Simulation summary

DFT-PBEsol gives Fe3Ni (No. 166) a formation energy of 0.03 eV per atom.